First-principles data

The (001) surface of NiPdO4 (P2/m) (no spin) was studied in r2SCAN+rVV10, where its ionization energy equals 8.07 eV.